Computed values

Crystal; Symmetry; Case; Functional; Energy gap E_g of the r²SCAN calculation used as input to G₀W₀ [eV]
Mn3PdF8; R-3; start: r²SCAN; DFT (r²SCAN); 0.78
NaLiTi2H2F12; P1; start: r²SCAN; derived from DFT (r²SCAN); 4.99